{"formula": "cubic CaCr2Al20(1 1 0) surface", "sg": "Fd-3m", "case": "terminated by 5 Al over 2 Al and, on the other side, terminated by CaCrAl5 over 5 Al", "xc": "r2SCAN", "average surface formation energy [J m-2]": 1.16, "average isotropic surface stress (positive = tensile) [N/m]": 1.5}
{"formula": "MgTixGe1−xO3 (x = 0.875)", "sg": "R-3", "case": "statistically disordered mixed crystal", "xc": "r2SCAN", "enthalpy of formation [eV per atom]": -3.12}
{"formula": "hexagonal YHg2(0001) surface", "sg": "P6/mmm", "case": "terminated by Y over 2 Hg", "xc": "r2SCAN", "work function φ [eV]": 2.71}
{"formula": "orthorhombic Sr5In2P6(0 1 0) surface", "sg": "Pbam", "case": "terminated by P over Sr, In and P, from the bulk band edges", "xc": "HSE06", "ionization energy [eV]": 3.93}
{"formula": "NaBr·2H2O", "sg": "P21/c", "case": "(001) surface, ending in H over H, O, H (out of BrHO), H, BrO (out of BrHO) and Na, from the bulk band edges", "xc": "HSE06", "ionization energy [eV]": 7.59}
{"formula": "perovskite dysprosium orthoferrite(0 0 1) surface", "case": "terminated by O over 2 O and Dy", "xc": "r²SCAN+U", "remark": "4f moments left out", "local magnetic moment of the topmost Fe atoms [μB]": 3.78}
{"formula": "trigonal Zr6N(0001) surface", "sg": "P-31m", "case": "terminated by 3 Zr over N", "xc": "r2SCAN", "surface energy [J m-2]": 1.86}
{"formula": "BaYCuS3", "sg": "Cmcm", "case": "(011) surface, ending in Cu over S", "xc": "r2SCAN", "calculated surface electronic gap [eV]": 0.80}
{"formula": "FexMn1−xPt (x = 0.25)", "sg": "P4/mmm", "case": "statistically disordered mixed crystal", "xc": "r2SCAN", "remark": "One of its two starts of the spins gave no result, and may have been far lower, so its energies are only upper limits", "alloy mixing energy E_mix [meV/atom]": 90.6, "symmetric Margules parameter W [eV per shared site]": 0.966, "net magnetic spin moment μ_spin [μB/atom]": 2.15, "D_calc [g/cc]": 14.07, "relative volume deviation from Vegard's law [%]": 1.8}
{"formula": "Y2MoCrSi2C", "sg": "Cm", "case": "(100) surface, ending in Y over C and, on the other side, ending in Si over Mo", "xc": "r2SCAN", "average surface formation energy [J m-2]": 2.20, "average isotropic surface stress (positive = tensile) [N/m]": 1.2}
{"formula": "trigonal BaCaCr2O8(10-12) surface", "sg": "P-3m1", "case": "terminated by O over CrO3", "xc": "r2SCAN", "filled surface-state level above E_v [eV]": 0.54, "unoccupied surface-state position below the conduction band edge [eV]": 0.17, "directionally averaged tensile surface stress [N/m]": 0.7}
{"formula": "monoclinic Zn2Ge2AsP3(0 0 1) surface", "sg": "C2", "case": "terminated by a half-occupied layer of As over Zn, from the bulk band edges", "xc": "HSE06", "E_vac − E_CBM [eV]": 3.13}
{"formula": "orthorhombic Sr2Bi3(1 0 0) surface", "sg": "Pnna", "case": "terminated by a half-occupied layer of Bi over 2 Bi", "xc": "r²SCAN+rVV10", "work function φ [eV]": 4.30}
{"formula": "melilite-type Ba2MgGe2O7", "case": "nickel-for-magnesium substitution (Ni_Mg)", "xc": "r²SCAN with HSE06 band edges", "transition level ε(2+/+) measured from the VBM [eV]": 0.31, "transition level ε(2+/+) measured down from the CBM [eV]": 5.21, "transition level ε(+/0) measured from the VBM [eV]": 2.27, "transition level ε(+/0) measured down from the CBM [eV]": 3.25, "transition level ε(0/-) measured from the VBM [eV]": 5.22, "transition level ε(0/-) measured down from the CBM [eV]": 0.29}
{"formula": "monoclinic Re3S4Br(0 1 1) surface", "sg": "P21/c", "case": "terminated by Br over S, from the bulk band edges", "xc": "r2SCAN", "E_vac − E_CBM [eV]": 4.65}
{"formula": "magnesium oxide", "case": "hydrogen–vacancy complex (H_i–V_O)", "xc": "HSE06", "remark": "the atom fills the vacancy; shallow levels aren't counted", "lowest stable q [e]": 1}
{"formula": "orthorhombic Ba4In6O13(0 1 0) surface", "sg": "Iba2", "case": "terminated by InO over O, from the bulk band edges", "xc": "HSE06", "ionization energy [eV]": 5.93}
{"formula": "triclinic SrZnSn(PO4)2", "sg": "P-1", "case": "small electron polaron", "xc": "r2SCAN", "trapping energy E_trap [eV]": 1.11, "E_c − E_t [eV]": 2.59, "structural distortion energy ΔE_dist [eV]": 1.48}
{"formula": "Ba5CaTe6", "sg": "C2/m", "case": "(010) surface, ending in 2 Ba over 2 Te", "xc": "r²SCAN+rVV10", "filled surface-state level above E_v [eV]": 0.39, "directionally averaged tensile surface stress [N/m]": 0.4}
{"formula": "CaF2", "case": "O migration by the interstitial mechanism, fluorite-type, charge 0", "xc": "RPA+ on HSE06's orbitals", "remark": "this method missed its lab check", "migration barrier in all three dimensions [eV]": 0.57}
{"formula": "orthorhombic TiGeSi(0 0 1) surface", "sg": "Fdd2", "case": "terminated by Si over Ti and, on the other side, terminated by Ge over Ti", "xc": "r2SCAN", "average surface formation energy [J m-2]": 1.60, "average isotropic surface stress (positive = tensile) [N/m]": 0.7}
{"formula": "orthorhombic BaLaAuTeSe2", "sg": "Cmcm", "case": "erbium-for-lanthanum substitution (Er_La), at the chemical potential limit most favorable to the defect", "xc": "r²SCAN+rVV10 with HSE06 band edges", "E_f(q = 0, E_F = E_VBM) [eV]": 0.33}
{"formula": "Sn(Se1−xTex)2 (x = 0.3705)", "sg": "P-3m1", "case": "statistically disordered mixed crystal", "xc": "HSE06", "smallest vertical energy gap at the Brillouin-zone points calculated [eV]": 1.48}
{"formula": "chalcopyrite CdSnP2", "sg": "I-42d", "case": "Li on Cd's site", "xc": "HSE06", "transition level ε(0/-) measured from the VBM [eV]": 0.03, "transition level ε(0/-) measured down from the CBM [eV]": 1.17}
{"formula": "two-layer pseudowollastonite (CaSiO3)", "sg": "C2/c", "case": "(110) surface, ending in half a plane of CaO2 over O, CaSiO, O, O, CaSi and 2 O, from the bulk band edges", "xc": "r2SCAN", "ionization energy [eV]": 6.55}
{"formula": "orthorhombic SrSi6N8", "sg": "Imm2", "case": "neutral nitrogen-site vacancy (V_N), Wyckoff position 4c at (0.21, 0, 0.56), N-rich limit", "xc": "r2SCAN", "defect formation energy without geometry optimisation [eV]": 5.23, "net magnetic moment change Δμ [μB]": 1}
{"formula": "cubic ZrAuIn", "sg": "F-43m", "case": "zirconium-site vacancy (V_Zr)", "xc": "HSE06", "transition level ε(-/2-) measured from the VBM [eV]": 0.53, "transition level ε(-/2-) measured down from the CBM [eV]": 0.15, "transition level ε(2-/3-) measured from the VBM [eV]": 0.61, "transition level ε(2-/3-) measured down from the CBM [eV]": 0.07}
{"formula": "MgCdSe2", "sg": "P-4m2", "case": "interstitial Cd", "xc": "HSE06", "remark": "further charges may be stable", "transition level ε(2+/+) measured from the VBM [eV]": 2.26, "transition level ε(2+/+) measured down from the CBM [eV]": 0.23, "transition level ε(+/0) measured from the VBM [eV]": 2.42, "transition level ε(+/0) measured down from the CBM [eV]": 0.07}
{"formula": "orthorhombic SrNdCuS3(1 0 0) surface", "sg": "Pnma", "case": "terminated by S over Nd and S, from the bulk band edges", "xc": "HSE06", "remark": "4f levels left out", "ionization energy [eV]": 5.74}
{"formula": "cubic hafnium(IV) nitride", "case": "single Hf ↔ N site swap, charge: 0", "xc": "r2SCAN", "remark": "ends as another defect, in which an exchanged atom lies far from the site that it was given", "total energy change on exchanging the positions of two nearby atoms [eV]": 16.36}
{"formula": "monoclinic Bi3In5S12", "sg": "C2/m", "case": "praseodymium-for-bismuth substitution (Pr_Bi), Wyckoff 4i, x = 0.32, y = 0, z = 0.77, growth conditions giving the defect its lowest formation energy", "xc": "r²SCAN with HSE06 band edges", "energy of defect formation with the Fermi level at the gap centre [eV]": 0.01}
{"formula": "Ag2BeSiSe4", "sg": "I-4", "case": "interstitial H", "xc": "r²SCAN with HSE06 band edges", "ZPL (e⁻ capture at q = 0) [eV]": 1.65, "relaxation energy for electron capture in charge state 0 [eV]": 0.52, "average phonon energy for electron capture in charge state 0 [meV]": 92, "configuration-coordinate crossing-point barrier for electron capture by the 0 charge state [eV]": 0.60, "emission peak energy for radiative electron capture in charge state 0 [eV]": 1.12, "300 K emission peak width (FWHM) for capture of a CBM electron by the 0 charge state [eV]": 0.53}